Calculated properties

At the binary-encounter-Bethe (BEB) theory on G0W0 levels//ωB97X-D3(BJ) level, gaseous TeF4 (name: tellurium tetrafluoride) (remark: this method missed its lab check) shows a σ_max (total electron-impact ionization) of 8.35 Å².

At the ωB97X-D3(BJ) level, the transition state of the gas-phase ligand exchange Ru(CH3)Cp(CO)2 + AlCl3 → RuCpCl(CO)2 + Al(CH3)Cl2 (S = 0 pathway) shows a modulus of the imaginary frequency ω‡ of 147 cm-1 and a sum of Hirshfeld charges on the atoms of the first reactant of 0.47 e.

At the r2SCAN ΔSCF on r2SCAN+rVV10 geometries level, an N atom (in C4H13HfN2O; bonded to 2 C and Hf; accepting an H bond from O; one of 2 alike) of the adsorbed product of the step O-Hf(NMe2)3* + H2O → O-Hf(NMe2)2(OH)* + HNMe2 (earlier: Hf(NMe2)4 binds at O-H and loses NMe2 as HNMe2) on (0001) face of hexagonal-phase La2O3 after hydroxylation, with OH at an areal density of 10.0 nm⁻² (adsorbate coverage of 0.83 per nm²) (remark: its lab check passed, but had no case like this; one of several forms of this termination; the surface is metastable, as it has a lower form; the product may have lower forms; a little less sure, as it converged slowly) shows a BE(N 1s) relative to E_vac of the surface prior to adsorption (single-line experimental calibration) of 400.92 eV.

According to PBEsol ΔSCF on r2SCAN+rVV10 geometries, an O atom (in C2H5O; bonded to C, and to 3 Ti of the surface) of reacted EtOH (split into C2H5O (on Ti) and H (on Ti)) on clean Ti(0001) surface (adsorbate coverage of 0.84 per nm²) (remark: its lab check passed, but had no case like this; other products may be lower) has a BE(O 1s) relative to the Fermi edge with single-line experimental calibration of 532.46 eV.

At the r2SCAN+rVV10 level, the polar Pca2₁ phase of ZrO2 with 3.12 cat.% Sr and 6.25 cat.% Ta (zero stress, one Zr29Ta2SrO64 SQS supercell, coherent switching path through the t-phase) (remark: this method missed its lab check; real films switch at far lower fields) shows an intrinsic coercive field from the maximum slope of the switching path, forward of 11.3 MV/cm and a backward intrinsic coercive field (maximum-slope estimate from the switching path) of 10.3 MV/cm.

According to r2SCAN+rVV10, the ligand transfer F* + AlCl(CH3)2 → Cl* + AlF(CH3)2, which hands Cl to a top Li atom (originally bonded to 5 F) on (100) LiF (cell area 1.18 nm²) has a zero-point correction to the adsorption energy before reaction of 0.05 eV and a ZPE correction to the reaction energy (separated reactants → separated products) of 0.00 eV.

According to LAK on r2SCAN geometries, a Ga atom (bonded to 4 O; to 5 O without the defect; 3.69 Å from the defect) at an O vacancy with one H 3.9 Å away (charge -1; as H on metal; the missing O was bonded to 2 Ga and 2 Zn; the metals nearest to the vacant site are Ga at 1.4 Å, Ga at 1.7 Å, Ga at 2.1 Å, Ga at 3.0 Å and Ga at 3.6 Å) in amorphous Ga-Zn-O with Ga:Zn = 5:1 (remark: such values missed their lab check; a learned potential made the glass; metals trap two of the electrons) has a C_Q(⁷¹Ga) of -18.5 MHz.

At the r2SCAN+rVV10 level, a bilayer of GaSe-type GaInS2 (S-Ga-In-S from the bottom) on ZrS2 in AbC CaaC stacking (stacking sequence read from the bottom up, capital letters denote anions, lattice-matched by strain) (remark: not checked against measurements) shows an energy relative to AbC AbbA stacking of 74.65 meV per unit cell, an interlayer distance between facing atomic planes of 3.687 Å and a ΔV (top vacuum − bottom vacuum) of -306.8 mV.

According to LAK on r2SCAN geometries, an O atom (bonded to 3 Ga at 1.82 to 1.93 Å) in Ga2O3 with an amorphous structure (defect-free quenched configuration #6) (remark: such values missed their lab check; a learned potential made the glass) has a ¹⁷O quadrupole coupling constant (C_Q) of 5.71 MHz.

According to HSE06-D3(BJ)//r2SCAN+rVV10, the etch step (*O)SiCl3 + Cl2(g) → *OCl + SiCl4(g) (Cl2 breaking the last Si-O back bond; once the site has reacted with 2 HCl) on α-cristobalite SiO2(101) with 4.9 Cl per nm² (1.63 nm² cell) has a theoretical thin-slab energy gap before the reaction step, taking surface states into account of 7.47 eV, a vacuum-aligned HOMO level of the starting slab of -8.94 eV, an E_LUMO − E_vac of the slab before reaction of -1.47 eV, a theoretical thin-slab band gap including surface states after the reaction step and removal of any gaseous product of 5.54 eV, a position of the slab's highest occupied electronic level after the step and loss of any gaseous product (vacuum level set to zero) of -8.73 eV and a lowest unoccupied orbital energy ε_LUMO of the slab relative to E_vac (post-step, any volatile product removed) of -3.20 eV.

At the rev-vdW-DF2 level, an interstitial P atom beneath the Al3Ti(110) surface with Al termination (1.4 P atoms/nm², lowest-energy site 2.15–5 Å below the surface) (remark: metastable, as a structure with a displaced host atom lies over 1 eV lower) shows a maximal displacement magnitude among host atoms of 1.12 Å and a host-lattice distortion energy E_dist of 2.72 eV.

According to optB88-vdW//rev-vdW-DF2, MoO2(acetylacetonate)2 adsorbed on Mo(321) with an H precoverage of 7.8 nm⁻² (1.67 nm² cell, acac: acetylacetonate) (remark: the same calculation in rev-vdW-DF2 missed its lab check on clean surfaces; an adsorbed state may be short-lived) has an adsorption energy difference from the bare surface (positive if weaker) of 0.90 eV.

According to r2SCAN+rVV10, a shorted Hf0.5Zr0.5O2-based FeCAP (Pca21 phase, (111) orientation) with Pt(111) electrodes (6 cation planes thick, ordered alloy, fcc Pt strained to fit the film, abrupt single-domain model, polarization counted from cubic fluorite, with 1/2 O added and 1/2 H added for each outermost cation at its top interface, polarized toward the top interface, at the interface that the polarization points toward) (remark: not checked against measurements; an electrode reconstructed; the film reconstructed here) has a maximum height of the film's O atoms above its outermost cation plane of 1.39 Å.

According to HSE06 hybrid DFT, a normally bonded Si-Si pair close to the interface in SiO2-on-Si(001) model 3 (Δz = 1.6 Å into Si from interface 1, bonded to 1 O, 3 Si) (remark: one site in one model) has a shortest distance across the site, Si-Si (charge state +2) of 3.21 Å.

At the HSE06 hybrid DFT level, an Ag atom occupying a Ti lattice site in rhombohedral BTO (chemical potentials referenced to the elemental phases) (remark: a hybrid suits this metal reservoir poorly; not checked against measurements) shows a defect formation energy with EF halfway between the VBM and CBM of 10.22 eV, an energetically most favorable charge state, Fermi level halfway between VBM and CBM of -3 e, a ΔEf(q = +1) with the Fermi energy at the VBM of 11.70 eV, a ΔEf(q = -1) with the Fermi energy at the VBM of 13.24 eV, a ΔEf(q = -2) with the Fermi energy at the VBM of 14.49 eV and a ΔEf(q = -3) with the Fermi energy at the VBM of 16.46 eV.

According to DFT (PBEsol), diffusion of the pair of substitutional P and a vacancy on Al sites along the Σ3 (111)[1-10] symmetric tilt grain boundary in CsCl-type IrAl (remark: not checked against measurements) has a migration activation energy Ea,m parallel to [1-10] of 1.93 eV, a migration activation energy Ea,m parallel to [11-2] of 1.93 eV, a migration barrier along the easiest direction, referenced to bulk of -0.63 eV and a migration barrier in the easiest direction minus the bulk's, plus the segregation energy of -1.13 eV.

At the ωB97M-V//ωB97X-D3(BJ) level, the gas-phase dissociation Co(NH2)(iPr-amd)⁺ → Co(NH2)⁺ + iPr-amd (iPr-amd: N,N'-diisopropylacetamidinato) (remark: not checked against measurements; a ground state's spin is unsure) shows a ΔE_diss(0 K) of 4.08 eV.

At the TASK level, near-interface oxygen vacancy in a-SiO2/a-InGaZnO4, structural model 2 (1.7 Å into the a-SiO2 from interface 1) (remark: one site in one model; includes a wider rearrangement of the stack; the same calculation in HSE06 missed its lab check) shows an ε(+2/0) − E_VBM, a-InGaZnO4 of 1.42 eV.

At the HSE06 on r2SCAN geometries level, substitutional Cd on the Zn site at the Zn-core 30° Shockley partial in ZnTe (zinc telluride) (space group #216) (Burgers vector 1/6⟨112⟩, line along ⟨110⟩, glide plane (111), core structure: glide set, unreconstructed, one defect per 17.3 Å of line) (remark: the same calculation in r2SCAN missed its lab check in Si) shows a dislocation binding energy of the defect with charge 0, positive if attractive of 0.10 eV.

According to r2SCAN+rVV10, a surface Zr atom (bonded to 6 O and H; 1.6 Å below the adsorbate-free surface's top heavy atom; one of 2 alike) beside intact adsorbed SiH4 on hydroxylated monoclinic ZrO2(-111), with 4.5 bridging OH per nm² (coverage 0.75 per nm²) (remark: a bond of the surface opens) has a smallest bonded Zr–O distance of 2.03 Å, a largest bonded Zr–O distance of 2.29 Å and an internuclear distance of the zirconium-hydrogen bond of 2.22 Å.

According to HSE06 (partly with r2SCAN force constants) + T-matrix and Boltzmann transport, interstitial W in BN (space group F-43m) (neutral) (remark: the same calculation in r2SCAN missed its lab check; from a small supercell, whose images affect the defect strongly) has a defect density threshold for 10% suppression of κph at T = 300 K of 8.2e+17 per cm³ and a defect density threshold for 50% suppression of κph at T = 300 K of 1.3e+19 per cm³.

According to r2SCAN meta-GGA, a N atom occupying an O lattice site in zircon-type ZrSiO4 (total magnetic moment 1 μB for q = 0 and 0 μB for q = -1) (remark: such barriers missed their lab check, and real ones can be far lower) has a classical barrier for electron capture at charge state 0 (configuration-coordinate diagram) of 1.39 eV, an Eb (Marcus), electron capture, q = 0 of 1.28 eV and a Marcus barrier height for hole trapping at the defect with charge -1 of 0.07 eV.

According to HSE06 hybrid DFT, interstitial Ag in zinc-blende indium(III) antimonide (space group #216) has a nearest-neighbor Ag-Sb distance (charge state +1) of 2.87 Å.

According to rev-vdW-DF2, the reaction SiH4* → SiH3* + H* on Si-terminated CoSi2(111) precovered with 2.7 Me-amd per nm² (1.49 nm² cell, Me-amd: N,N'-dimethylacetamidinate) (remark: this method missed its lab check on clean surfaces' barriers; the layer rearranges into a lower form than its reference; the layer has a lower arrangement that the search missed; counts from the reactant's rearranged layer) has an activation barrier relative to the adsorbed reactant of 0.77 eV and a reverse activation barrier from the separately adsorbed products of 1.75 eV.